With ωB97M-V//ωB97X-D3(BJ), we obtain for the gas-phase dissociative electron attachment e⁻ + APTES → CH3CH2OSi(OCH2CH3)CH2CH2CH2NH2 + OEt⁻ (parent molecule: (3-aminopropyl)triethoxysilane) (remark: not checked against measurements) a 0 K thermochemical limit for the reaction of 3.63 eV.